How well do first-principles methods describe Zn2Fe(PO4)2·4H2O (P21/c)?

Density
- calculated, r²SCAN+U: 3.15 g/cm³
- expt.: 3.1 g/cm³ (phosphophyllite)